a-InGaZnO₄, Zn atom (bonded to 5 O; 1.93 Å from the defect) at an O vacancy (charge +2; the missing O was bonded to 1 Ga and 2 Zn; nearest metals Zn at 1.9 Å, Ga at 2.1 Å, Zn at 2.6 Å, Zn at 2.8 Å and Zn at 3.3 Å)
functional: LAK on r2SCAN geometries
remark: such values missed their lab check; a learned potential made the glass
⁶⁷Zn quadrupolar coupling constant C_Q: 19.4 MHz